First-principles data

Ca4Te3O in Pm-3m; SOGGA (remark: doubtful: the cell and its end members may not have kept one structure); mixing enthalpy with respect to Fm-3m CaO and Fm-3m CaTe: 411.0 meV atom⁻¹